crystal  symmetry  system  method  remark  result  measured
Si6Ta2W  C222  -  DFT (PBE)  -  density of states within about 0.2 eV of the Fermi energy 0.285 states/eV per atom  -
ordered GaP0.8Sb0.2  Cm  -  DFT (LDA)  -  calculated band gap 0.00 eV  -
B3 beryllium monosulfide  -  -  DFT (PBEsol)  -  atomic volume 14.2 Å3/atom  -
NbO4Ti  P-421m  -  DFT (PBE)  -  lattice parameter a 4.766 Å; lattice parameter c 6.021 Å; crystal density 4.973 g cm⁻³; mean nearest-neighbour distance 2.003 Å; minimum atomic pair distance r_min 1.992 Å  -
wurtzite GaN  P63mc  (10-10) surface, 5.6 Å film  DFT (PBEsol)  -  E_vac − E_VBM 5.79 eV  GaN (P63mc): ionisation energy 7.5 eV (p-type; sum of electron affinity and band gap)
CoOS  P3m1  two-dimensional (2D) nanosheet, 3-layer  PBE+D3(BJ)  -  magnetic moment per atom 0.12 μB per atom  -
BaS2Sn  P21/c  (010) face, t_film = 6.0 Å  HSE06@PBE  -  calculated band gap 2.81 eV  bulk BaS2Sn (monoclinic, P21/c): band gap 2.4 eV
GeMoSi  Cmmm  (100) face, t_film = 4.6 Å  optB88-vdW  doubtful: it includes the strain energy of another functional's geometry  surface energy 1.87 J m-2  -
Ag2Sc  I4/mmm  (110) face, t_film = 10.1 Å  DFT (r2SCAN)  -  vacuum work function 4.07 eV  -
wurtzite cadmium monosulfide  P63mc  (10-10) face, t_film = 14.6 Å  DFT (PBE)  -  surface energy 0.33 J m-2  -
antifluorite disodium telluride  -  (110) face, t_film = 10.2 Å  HSE06@PBE  -  E_vac − E_VBM 5.20 eV  -
HfPtSe3Te  Pm  -  optB88-vdW  -  ΔH_f -0.80 eV atom⁻¹  -
ordered W0.5Mo0.5S1.5Se0.5  P3m1  neutral W monovacancy (V_W) (site 1 of 2), relative to the pure elements, supercell of 36 atoms  PBE+D3(BJ)  -  ΔE_f 6.41 eV  -
La2Si2O7 (lanthanum pyrosilicate)  P21/m  Bi dopant on a Si site (Bi_Si) (site 2 of 2), 25% Bi doping  HSE06@PBE  -  calculated widest DOS gap near the Fermi level E_F 2.858 eV; calculated highest occupied to lowest unoccupied eigenvalue gap 1.286 eV; total spin magnetic moment of the cell 1 μ_B; maximum spin magnetic moment on a single atom 0.182 μ_B  -
W2Mo2Te5SSe2  Cm  P substituting for Te (site 4 of 5), 1 in 10  DFT (PBE)  -  calculated widest DOS gap near the Fermi level E_F 0.369 eV; calculated highest occupied to lowest unoccupied eigenvalue gap 0.000 eV  -
PtS2Se2Sn  Pm  two-dimensional (2D) nanosheet, 1-layer-thick film  HSE06@PBE  -  calculated band gap 1.58 eV  -
rhombohedral germanium(II) telluride  -  Sb dopant on a Te site (Sb_Te), substituted fraction x = 1/16  mBJ  doubtful  calculated widest DOS gap near the Fermi level E_F 0.602 eV; calculated highest occupied to lowest unoccupied eigenvalue gap 0.000 eV  undoped GeTe (R3m): optical gap 0.5 eV
AlPS4 (aluminium thiophosphate)  I222  I dopant on a S site (I_S), 4.17% I doping  optB88-vdW  doubtful  total spin magnetic moment of the cell 1 μ_B  -
rock-salt hafnium(III) nitride  -  -  MACE-MPA-0 (machine-learned potential)  -  ΔH_f -1.82 eV atom⁻¹  formation enthalpy -1.91 eV/atom (B1, 298 K)
indium monoantimonide-I  -  (110) face, t_film = 9.4 Å  DFT (PBE)  -  electron affinity χ 3.86 eV  electron affinity 4.59 eV (single crystal, (110) face, photoelectric threshold minus gap)
HfN3NbZr  I4mm  (110) face, t_film = 4.5 Å  DFT (PBE)  -  density of states within about 0.2 eV of the Fermi energy 0.447 states/eV per atom  -
In  I4/mmm  -  DFT (PBE)  -  density of states within about 0.4 eV of the Fermi energy 0.490 states/eV per atom  -
CsI6RbSn  F-43m  -  r2SCANh  -  calculated band gap 0.72 eV  -
ordered W0.5Mo0.5Si2  C2/m  (100) face, t_film = 11.7 Å  DFT (PBEsol)  -  density of states within about 0.2 eV of the Fermi energy 0.416 states/eV per atom  -